DFT results

Q: What does r2SCAN+rVV10 give for melt-quenched amorphous Si0.41Na0.32Al0.27O1.385 (remark: a learned potential made the glass)?
A: The harmonic heat capacity at 100 K is 0.335 J/g·K, the harmonic heat capacity at 150 K is 0.496 J/g·K, the harmonic heat capacity at 200 K is 0.625 J/g·K, the harmonic heat capacity at 250 K is 0.729 J/g·K, the harmonic heat capacity at 300 K is 0.813 J/g·K and the harmonic heat capacity at 400 K is 0.937 J/g·K.

Task: estimate the r2SCAN+rVV10 result for melt-quenched amorphous La0.32Lu0.3Al0.2Hf0.18O1.59 (remark: a learned potential made the glass).
Answer: harmonic heat capacity at 100 K 0.144 J/g·K, harmonic heat capacity at 150 K 0.208 J/g·K, harmonic heat capacity at 200 K 0.256 J/g·K, harmonic heat capacity at 250 K 0.291 J/g·K, harmonic heat capacity at 300 K 0.316 J/g·K and harmonic heat capacity at 400 K 0.348 J/g·K